The 121Sb Mössbauer effect in Ba3Pt2Sb4 (No. 12) was studied in r²SCAN+rVV10, where its average isomer shift relative to InSb equals 0.15 mm/s.
The 121Sb Mössbauer effect in ordered Rb0.5Na1.5AgSb (No. 6) was studied in r²SCAN+rVV10, where its average isomer shift relative to InSb equals 0.95 mm/s.
Within r²SCAN+rVV10, the 121Sb Mössbauer effect in Bi7Sb5 (No. 8) is found to have an average isomer shift relative to InSb of -2.07 mm/s.
The 121Sb Mössbauer effect in Ca2ZnSb2 (No. 36) was studied in r²SCAN+rVV10, where its average isomer shift relative to InSb equals 1.25 mm/s.